DFT results

| formula | space group | case | theory | remark | result |
|---|---|---|---|---|---|
| Ta2CdC | R-3m | - | r²SCAN | - | net magnetic moment 0.00 μB per atom |
| Al6Be8Mg3GeSiN16 | P3m1 | - | r²SCAN | - | shear modulus 138 GPa; Young's modulus 334 GPa |
| Cs3KLi2(PO4)2 | P1 | - | r²SCAN | - | net magnetic moment 0.00 μB per atom |
| Hf16Ni31CdAl16 | I-43m | - | GGA-PBEsol | - | bulk modulus 171 GPa |
| GeSi | P21 | - | r²SCAN | - | bulk modulus 84 GPa |
| RuNiSb6 | Pn-3 | neutral V(Ni) defect | r²SCAN | - | change of the net moment by a vacancy 0.00 μB |
| Ni8OSe15 | P1 | - | r²SCAN | - | volume 18.2 Å³ per atom |
| CoRb2Si3O9 | P63/m | - | r²SCAN | - | density 3.93 g/cm³; cohesive energy 5.45 eV/atom |
| Au14Y6Cs | P4/mmm | - | r²SCAN | - | surface energy of the lowest termination of the easiest face 0.08 J/m²; work function of the lowest termination of the easiest face 1.42 eV |
| HgZn6O7 | P21 | - | r²SCAN | - | electronic permittivity by r2SCAN 4.89 |
| NbGe | P213 | - | r²SCAN | - | shear modulus 84 GPa; Young's modulus 216 GPa |
| zirconium tungstate | P213 | gap: HSE06 | the Bethe-Salpeter equation (on r2SCAN's bands) | - | binding energy of the lowest singlet exciton by the Bethe-Salpeter equation 1.612 eV; separation of the lowest singlet from the first that isn't dark 29 meV |
| GaZn2CuTe4 | I-42m | H(i) defect | the study of a defect in DD-RSH-CAM (with r2SCAN's lattice and size correction) | - | defect's donor level by DD-RSH-CAM, below the conduction-band bottom 1.22 eV; defect's acceptor level by DD-RSH-CAM, above the valence-band top 1.00 eV; defect's deepest level by DD-RSH-CAM, from the nearer band edge 1.00 eV; formation energy of interstitial H⁺ at the valence-band top, from H2 gas, by DD-RSH-CAM 1.17 eV |
| CuBaSi | P213 | - | r2SCAN+rVV10 | - | volume 23.8 Å³ per atom |
| Ga5IrTi | P4/mmm | - | r²SCAN | - | bulk modulus 123 GPa |
| Zr2SiAsSe2 | Pmmm | - | r²SCAN | - | shear modulus 56 GPa; Young's modulus 141 GPa |
| Ga4Na3KTe8 | P21 | - | r²SCAN | - | volume 33.4 Å³ per atom |
| Sr2BiInO6 | P21/c | Na on Sr's site | r2SCAN, against HSE06's band edges | - | defect's donor level, below the conduction-band bottom 1.48 eV; defect's acceptor level, above the valence-band top 0.72 eV; defect's deepest level, from the nearer band edge 0.72 eV |
| Al4Zn7Cu6Se16 | I-43m | (211)-oriented surface | r²SCAN | may be polar | surface energy 0.57 J/m² |
| B8SbAs7 | F-43m | (311)-oriented surface | r²SCAN | may be polar | surface energy 1.45 J/m² |
| GaAuMg | P-62m | - | r²SCAN | - | bulk modulus 86 GPa |
| SnCuLiTe2 | Pnma | - | r2SCAN+rVV10 | - | net magnetic moment 0.00 μB per atom |
| Pt3Pd3Na2GeSi3 | Cmmm | - | r²SCAN | - | volume 16.8 Å³ per atom |
| Zr2Bi3Te4 | P-3 | - | r2SCAN+rVV10 | - | density 7.02 g/cm³; energy above competing phases 54 meV/atom; cohesive energy 3.94 eV/atom; states at Fermi level 0.31 per eV per atom |